First-principles data

orthorhombic HfO2 (Pca2_1), polar orthorhombic cell, lattice parameters b < c < a, [100] uniaxial tension, remaining stresses fully relaxed by GGA-PBEsol → true stress σ at a tensile strain of 5.9% 12.8 GPa, true stress σ at a tensile strain of 6.2% 11.3 GPa, true stress σ at a tensile strain of 7.5% -2.51 GPa
NaTaO3 with the perovskite structure, film orientation (110), biaxial strain -2%, space group Pnma (No. 62), pseudocubic frame with a ≤ b by PBEsol on r2SCAN+rVV10 geometries (remark: not checked against measurements) → site-averaged aa component of the O Born effective charge tensor -3.09 e, avg. O Born effective charge (BEC, bb component) -3.09 e, avg. O Born effective charge (BEC, cc component) -3.10 e
InGaZnO4 (amorphous, low density, 4.75 g/cm³), metal atom (of those within 4 Å) whose 1s level changes most at an O vacancy (charge +2) by LAK on r2SCAN geometries (remark: such values missed their lab check, which had only other elements; a learned potential made the glass; some sites aren't minima in HSE06; some sites include a lasting rearrangement of the glass) → absolute value of C_Q(¹¹⁵In), averaged over 14 In-occupied sites 326 MHz, ¹¹⁵In C_Q magnitude (min. of 14 In sites) 171 MHz, ¹¹⁵In nuclear quadrupole coupling constant C_Q (absolute value, maximum over 14 indium sites) 594 MHz, 1σ scatter of absolute ¹¹⁵In C_Q values over 14 sites occupied by In 114 MHz, average magnitude of C_Q = e²qQ/h for ¹¹⁵In over the 4 sites with In–O coordination number 5 217 MHz
otherwise bare InN(10-10), reaction CH3* + H* → CH4(g) (recombinative desorption) at two bonded surface atoms (In-CH3 and N-H), surface cell area 1.61 nm² by RPBE//r2SCAN+rVV10 (remark: r2SCAN+rVV10 missed its lab check on barriers) → E_act 2.33 eV, reverse barrier from the adsorbed products 1.12 eV
H3PO4-assisted aqueous reaction Si(NH2)(OH)2-OSiH3 + H2O (Si–O cleavage, Si oxynitride cluster model), 3 extra explicit H2O, [etchant] = 1 M, associative pathway by ωB97M-V/SMD//B3LYP-D4 (remark: this method missed its lab check; the change with temperature is unreliable; probably overstates the barrier, as another protonated group would leave first; rough, as its top isn't a saddle) → ΔG‡ at 80 °C (maximum rise in G from the reactants or any prior on- or off-path minimum) 55.7 kJ mol⁻¹, log10 of the per-bond transition state theory rate in s⁻¹ at 80 °C in 1 M etchant 4.6, ΔG‡ at 160 °C (maximum rise in G from the reactants or any prior on- or off-path minimum) 60.4 kJ mol⁻¹, log10 of the per-bond transition state theory rate in s⁻¹ at 160 °C in 1 M etchant 5.7
OH-terminated α-cristobalite SiO2(101) with 4.9 single Si-OH groups per nm², band of the O-H stretch of OH bonded to Hf (the 2nd highest in wavenumber of 3 such; one mode per cell) at the reacting site before the step Hf-O-H* + SiMe3(NMe2) → Hf-O-SiMe3* + HNMe2 (earlier: HfCl4 binds at O-H and loses Cl as HCl, then H2O replaces the grafted group's Cl with OH, releasing HCl (three times)), 1.6 nm² supercell by r2SCAN+rVV10 → mean length of the bonds involved in the stretch 0.959 angstrom, Cartesian interatomic force constant along the bond 51.2 eV/Å²
an O vacancy with added H near the interface of amorphous HfO2 on monolayer WS2, 1.1 Å into the amorphous HfO2 from interface 1 by r2SCAN+rVV10 (remark: one site in one model; the passivant doesn't stay bonded at the defect; this method missed its lab check) → bond length O-H (q = +3) 1.013 angstrom, harmonic-approximation O-H stretch wavenumber ν̃ at q = +3 2761 1/cm, harmonic O-D stretching-mode wavenumber in the +3 charge state 2010 1/cm, anharmonic O-D stretching frequency, charge state +3 1724 1/cm
transition state of the gas-phase silylation Cu(hfac)(cod) + SiH4 → Cu(SiH3)(cod) + Hhfac, singlet path; Hhfac: hexafluoroacetylacetone (enol), cod: 1,5-cyclooctadiene, hfac: hexafluoroacetylacetonate by ωB97X-D3(BJ) → unsigned imaginary frequency ν_i 1157 1/cm, bond length d_Cu–H of the additional bond between the two reacting species 1.80 angstrom, Cu-H MBO (additional reactant–reactant bond) 0.17, Hirshfeld charge of the first reactant fragment 0.20 e